With transition-state theory on r2SCAN+rVV10, we obtain for the ligand transfer F* + HI → I* + HF, which hands I to a top Zn atom (originally bonded to 4 F and 1 O) on fluorinated wurtzite ZnO (10$\bar{1}$0) surface with an F coverage of 11.9 nm⁻² (surface unit cell of 1.34 nm²) (remark: this method missed its lab check on barriers; the surface is metastable, as it has a lower form) a base-10 logarithm of the forward rate constant in s⁻¹ at 150 °C, with the adsorbed state as the initial state of 11.7, a base-10 logarithm of the forward rate constant in s⁻¹ at 250 °C, with the adsorbed state as the initial state of 11.7 and a base-10 logarithm of the forward rate constant in s⁻¹ at 350 °C, with the adsorbed state as the initial state of 11.8.